Computed values

We ran BEEF-vdW on NiPt3O8 (space group P-3m1) (remark: doubtful: it relaxed to a cell whose proportions differ from the given one's by over 8%) and found that its volume is 13 Å³/atom.

When PdSr3P4 (space group Immm) is calculated with optB88-vdW, the density of states within about 0.4 eV of the Fermi level is 0.300 states/eV per atom.

When the (110) facet of AlIn2As3 (space group C222_1) (thickness t = 11.3 Å) is calculated with r2SCAN, the electron affinity is 3.8 eV.

We ran HISS on the neutral Cu vacancy (V_Cu) in GaCu2Au6 (space group C2/m) (calculated in a cell of 36 atoms) and found that its density of states within about 0.4 eV of the Fermi level is 0.220 states/eV per atom.

When ScInO3 (space group R-3) is calculated with WC, the calculated band gap is 3.0 eV.

When the (100) facet of Ga3CrTi4 (space group I4/mmm) (thickness t = 6.4 Å) is calculated with r2SCAN, the surface energy is 1.9 J/m2.

We ran OFR2 on V12Cr2FeRu (space group I4/mmm) and found that its density of states within about 0.4 eV of the Fermi level is 1.091 states/eV per atom and its energy of mixing from V6CrRu and V6CrFe in the P4/mmm structure is 1.931 meV/atom.

We ran r2SCAN on ordered YAuSi0.5Ge0.5 (space group Cm) and found that its elastic Debye temperature is 267.4 K.